adatom of O on free-standing monolayer MoS2 (2H) under 2% biaxial compression by r²SCAN+rVV10 -> most stable charge with Fermi level in mid gap 0.00 e
displacement of 2 H2O from aqueous [Cr(H2O)6]³⁺ by one C2H4NO2⁻ anion to form [Cr(C2H4NO2)(H2O)4]²⁺, ligand, in any protonation state: glycinate by ωB97M-V/SMD//B3LYP-D4 with no outer waters (remark: this method missed its lab check; the method's mean absolute error on like measurements is 8.1 log units) -> log10 of the binding constant at 25 °C 23.0, standard Gibbs energy of reaction at 25 °C -131.1 kJ/mol
the reaction CHOH* → COH* + H* on Al-terminated RuAl(100) by RPBE//rev-vdW-DF2 -> activation barrier from the adsorbed reactant 1.10 eV
bare W(110), reaction Si2Cl6 → Si2Cl5* + Cl*, 1.13 nm² cell by rev-vdW-DF2//r²SCAN+rVV10 (remark: r2SCAN+rVV10 missed its lab check on barriers; a lower, reacted state exists) -> activation barrier (from the adsorbed state) 0.13 eV
aqueous-phase silicon–nitrogen bond hydrolysis assisted by H3PO4 in silicon nitride modeled as the Si(NH2)(OH)2-N(SiH3)2 cluster, 1 M etchant, 3 more waters treated explicitly, associative channel by LC-ωPBE-D3(BJ)/SMD//B3LYP-D4 (remark: this method missed its lab check) -> Gibbs energy of the fourth transition state relative to the separated reactants (Si-N breaks, 25 °C) 0.5 kJ/mol, Gibbs energy of the product complex relative to the separated reactants (25 °C) -34.7 kJ/mol
gallium nitride (GaN), nickel interstitial defect (Ni_{i}), spin magnetic moments of 1 and 0 μB in charge states +1 and 0, respectively by hybrid DFT (HSE06) -> transition level above valence band (+1/0) 2.38 eV, transition level below conduction band (+1/0) 0.83 eV
SiO2(101) (α-cristobalite, single SiOH: 4.9 nm⁻²), N atom (in C6H20InN3; bonded to 2 C and In; accepting an H bond from O) of reacted In(NMe2)3 (turned into C6H20InN3 (with H2 from the slab, on O)), adsorbate coverage of 0.61 per nm² by r²SCAN ΔSCF on r²SCAN+rVV10 geometries (remark: not checked against measurements; other products may be lower) -> core-level N 1s binding-energy shift (relative to N bonded to 2 C and In in gaseous In(NMe2)3) 0.86 eV, initial-state part of the N 1s shift (relative to N bonded to 2 C and In in gaseous In(NMe2)3) 1.39 eV, final-state (screening) part of the N 1s shift (relative to N bonded to 2 C and In in gaseous In(NMe2)3) -0.53 eV
the gas-phase dissociative electron attachment e⁻ + SbI → Sb⁻ + I by CCSD(T)//ωB97X-D3(BJ) (remark: not checked against measurements) -> thermochemical threshold energy at 0 K 0.92 eV
bare MgO(100), reaction MgCl2* + PMe3(g) → MgCl2(PMe3)* at a top Mg atom (originally bonded to 5 O), 1.41 nm² cell by RPBE//r²SCAN+rVV10 (remark: not checked against measurements; a state may be metastable) -> reaction energy of the ligand's uptake 0.10 eV
an O vacancy with added N near the interface of amorphous Al2O3 on amorphous InGaZnO4, 1.5 Å into the amorphous InGaZnO4 from interface 1 by DFT (r2SCAN) (remark: one site in one model; the glass itself may hold the carrier; the passivant doesn't stay bonded at the defect; the defect moves or rebonds away from this site; a nearby site is lower; a lower state of another sort isn't counted; its depth differs with its charge; the same calculation in HSE06 missed its lab check) -> transition level above valence band of amorphous InGaZnO4 (+4/+3) 0.92 eV
decomposition of adsorbed SiCl3OC(CH3)(CHC(CH3)(O)) to adsorbed SiCl2OC(CH3)(CHC(CH3)(O)) and an adsorbed chlorine atom on the silicon-terminated (011) surface of IrSi (indexed with b < a < c) by harmonic transition-state theory on RPBE//rev-vdW-DF2 (remark: a lower, chelated state may have been missed) -> log10 of the forward rate constant in s⁻¹ (200 °C) 2.1, log10 of the forward rate constant in s⁻¹ (300 °C) 3.9, log10 of the forward rate constant in s⁻¹ (400 °C) 5.1
zinc-blende GaAs (F-43m), Si on As's site, charge -1, no free-carrier scattering, 1e20 defects/cm³ by PBEsol (partly with r²SCAN force constants) + T-matrix and Boltzmann transport (remark: the same calculation in r2SCAN missed its lab check on dopants that give free carriers; the defect's scattering is probably a little low) -> mean phonon-defect scattering rate (0.5 THz) 0.0076 ns⁻¹, mean phonon-defect scattering rate (1 THz) 0.15 ns⁻¹, mean phonon-defect scattering rate (1.5 THz) 1.3 ns⁻¹, mean phonon-defect scattering rate (2 THz) 12 ns⁻¹, mean phonon-defect scattering rate (3 THz) 18 ns⁻¹, mean phonon-defect scattering rate (4 THz) 5.8 ns⁻¹
aqueous reaction of HF with SiF3–NHSi(OH)3 (a molecular model of silicon nitride) to cleave the Si–N linkage, 1 M etchant, 3 more waters treated explicitly, associative channel by ωB97M-V/C-PCM//B3LYP-D4 (remark: this method missed its lab check) -> Gibbs energy of the reactant complex relative to the separated reactants (25 °C) 23.7 kJ/mol, Gibbs energy of the first transition state relative to the separated reactants (Si-F forms and H transfer, 25 °C) 34.5 kJ/mol, Gibbs energy of the first intermediate relative to the separated reactants (adduct, 25 °C) 5.9 kJ/mol, Gibbs energy of the second transition state relative to the separated reactants (H transfer, 25 °C) 13.9 kJ/mol, Gibbs energy of the second intermediate relative to the separated reactants (adduct, 25 °C) -22.0 kJ/mol, Gibbs energy of the third transition state relative to the separated reactants (Si-O forms, 25 °C) -15.0 kJ/mol
FeSi-type ruthenium monosilicide, cobalt interstitial defect (Co_{i}), Δμi = 0 for all elements, relative to the elemental phases by rev-vdW-DF2 with HSE06 band edges (remark: an unsure finite-size correction; a lower state may be missing; not checked against measurements) -> formation energy with Fermi level in mid gap 3.19 eV, most stable charge with Fermi level in mid gap 0.00 e
amorphous InGaZnO4 of low density (4.75 g/cm³), O atom (bonded to 2 In and 1 Ga; 2.95 Å from the defect) at interstitial H (charge -1; as a hydroxyl; nearest metals Zn at 2.4 Å, In at 2.7 Å, In at 2.8 Å, Zn at 2.9 Å and In at 2.9 Å) by DFT (r2SCAN) (remark: such values missed their lab check; a learned potential made the glass; metals trap two of the electrons, and in HSE06 such forms are almost never as stable as charge +1; includes a lasting rearrangement of the glass) -> quadrupole coupling C_Q of ¹⁷O 5.19 MHz, field-gradient asymmetry η 0.77
B on the Si site at the coincidence interface between tetragonal MoSi2(110) and Ti-terminated TiN(111), interfacial solute density of one atom per 0.71 nm², 4:9 surface cells in coincidence at 0.1°, TiN side strained by 0.9% and 0.6% by RPBE (remark: not checked against measurements; an idealized interface, with no sites tried inside the TiN) -> segregation energy from a substitutional site in bulk MoSi2 (negative if bound) (most stable site) -0.87 eV
Pca2_1 Hf0.5Zr0.5O2 (100) slab in vacuum (6 cation layers), polar axis: c, cation order: alternating Hf/Zr planes, added O (as peroxide): 2 per face per 26 Å² cell by PBEsol on r²SCAN+rVV10 geometries (remark: not checked against measurements) -> surface energy (mean of both faces, relative to the crystal and free O2 at 0 K) 1.84 J/m2, energy relative to the bulk monoclinic (P21/c) phase and free O2 at 0 K 542.8 meV per cation, energy of the crystal that it was cut from relative to the bulk monoclinic (P21/c) phase 55.2 meV per cation, energy change from the bare film (per O added as a peroxide, taking up O2, negative if favorable) 0.234 eV, vacuum level at the polarization's positive face minus that at its negative face -0.14 eV
layered hexagonal (held flat) AlN with Lu on 25% of the cation sites, stress-free, one quasi-random Al36Lu12N48 cell by DFT (PBEsol) (remark: not checked against measurements) -> lattice constant a 3.441 Å, lattice constant c 4.367 Å
amorphous Al2O3 with 7.2 OH per nm², tetrakis(dimethylamido)molybdenum adsorbed on a full inhibitor layer of (dimethylamino)trimethylsilane (bound by SiMe3(NMe2) + H* → SiC3H9* + C2H7N; 2.7 per nm²), 1.11 nm² cell by r²SCAN+rVV10 (remark: not checked against measurements; one patch of a glass that a learned potential made; the slab has a lower form) -> molecular adsorption energy (negative if bound) -0.66 eV
AlH2(iPr-amd) adsorbed on Al/Co-terminated CoAl(110), iPr-amd: N,N'-diisopropylacetamidinate by r²SCAN+rVV10//rev-vdW-DF2 (remark: the same calculation in rev-vdW-DF2 missed its lab check; the slab's lower magnetic state isn't used) -> adsorption energy (negative if bound) -4.45 eV, formation energy (against Al(s), CH4(g), NH3(g) and H2(g)) 2.72 eV
aqueous [NbCl6]⁻, octahedral, singlet by ωB97M-V/SMD//B3LYP-D4 with no outer waters -> Wiberg bond order from Nb to Cl 0.83
cristobalite-like GeSe2 (I-42d), As on Se's site by hybrid DFT (HSE06) (remark: not checked against measurements) -> zero phonon line (hole capture at charge -1) 1.37 eV, relaxation energy (hole capture at charge -1) 0.25 eV, mean phonon energy (hole capture at charge -1) 30 meV, lower bound on the Huang Rhys factor (hole capture at charge -1) 8.3, classical barrier to nonradiative capture (hole capture at charge -1) 1.22 eV, emission peak if radiative (hole capture at charge -1) 1.11 eV
aqueous cleavage of the Si-O bond of Si(OSiH3)2(SiH3)-OSiH3 (a cluster model of silicon's native oxide) by OH⁻, 1 M etchant, 3 more waters treated explicitly, associative channel by ωB97M-V/SMD//B3LYP-D4 (remark: this method missed its lab check) -> electronic energy of the reactant complex relative to the separated reactants -27.4 kJ/mol, electronic energy of the first transition state relative to the separated reactants (Si-O forms) -40.4 kJ/mol, electronic energy of the intermediate relative to the separated reactants (adduct) -86.2 kJ/mol, electronic energy of the second transition state relative to the separated reactants (Si-O breaks) -64.2 kJ/mol, electronic energy of the product complex relative to the separated reactants -82.7 kJ/mol
the gas-phase reaction Rh(MeCp)(chd) + NH3 → Rh(NH2)(chd) + MeCpH, chd: 1,3-cyclohexadiene by ωB97M(2)//PBE0-D3(BJ) (remark: not checked against measurements) -> reaction enthalpy at 298 K 225.7 kJ/mol
bulk solid YF3 (Pnma), etch reaction YF3(s) + 2 NH3(g) → YF3(NH3)2(g) by rev-vdW-DF2//r²SCAN+rVV10 (remark: only r2SCAN+rVV10 has a lab check's verdict) -> overall reaction energy per atom removed 1.84 eV
P substituting for Ni at the Σ3 (112)[1-10] symmetric tilt grain boundary in CsCl-type NiAl, 4.98 solute atoms per nm² by LAK + Landauer transport (remark: the same calculation in r2SCAN missed its lab check on pure metals' clean boundaries; the solute changed the boundary's structure; may not be converged) -> specific resistance added to the clean boundary's 1.03 fΩ m², specific resistance 1.34 fΩ m², mean electron reflection probability 58.3 %, Landauer conductance per area 0.4363 ×10¹⁵ S/m²
β-silicon nitride, tantalum-on-silicon substitution (Ta_{Si}), +1 charge state, excluding phonon scattering by free carriers, isotropic average by PBEsol (partly with r²SCAN force constants) + T-matrix and Boltzmann transport (remark: the same calculation in r2SCAN missed its lab check on dopants that give free carriers; the defect's scattering is probably a little low; this method makes the pure crystal's conductivity far too high; a defect's relative effect may be much too large) -> threshold defect concentration (lowering the lattice thermal conductivity at 300 K by 10%) 1.8e+18 cm⁻³, threshold defect concentration (lowering the lattice thermal conductivity at 300 K by 50%) 3.3e+19 cm⁻³
cleavage of the Si–O bond by aqueous OH⁻ in the Si(OH)2F-OSiH3 cluster model of SiO2, with 3 extra explicit water molecules and 1 M etchant, via an associative route other than the lowest route identified by PBE0-D3(BJ)/SMD//B3LYP-D4 (remark: this method missed its lab check) -> Gibbs energy barrier at 25 °C (largest rise from the reactants or any minimum reached first) 66.8 kJ/mol
amorphous In-Ga oxide (In:Ga = 3:1), In atom (bonded to 6 O at 2.03 to 2.56 Å), defect-free, quenched sample 2 by HSE06 on r²SCAN geometries (remark: such values missed their lab check, which had only other elements; a learned potential made the glass) -> quadrupole coupling C_Q of ¹¹⁵In -216 MHz
reaction of BBr3 with HCl to form BBr2Cl and HBr in the gas phase by PBE0-D3(BJ)//ωB97X-D3(BJ) -> reaction enthalpy at 298 K -10.3 kJ/mol
reactant-side complex on the gas-phase potential energy surface for Ru(C6H6) + Si(NH2)4 → RuH(NHSi(NH2)3)(C6H6), triplet; second reactant: a molecular model of an amino group; surface modeled: silicon nitride by r²SCAN-D4//ωB97X-D3(BJ) (ωB97X-V for some structures) (remark: not checked against measurements) -> enthalpy at 298 K relative to the separated reactants -123.5 kJ/mol
amorphous In-Ga-Zn-O (In:Ga:Zn = 1:1:4), O atom (bonded to 1 In, 1 Ga and 2 Zn; 3.00 Å from the defect) at an O vacancy holding two H (charge +2; as one H on metal and a hydroxyl; the missing O was bonded to 1 Ga and 2 Zn; nearest metals Ga at 1.8 Å, Zn at 1.9 Å, Zn at 2.9 Å, Ga at 3.3 Å and Zn at 3.4 Å) by HSE06 on r²SCAN geometries (remark: such values missed their lab check; a learned potential made the glass) -> quadrupole coupling C_Q of ¹⁷O 4.03 MHz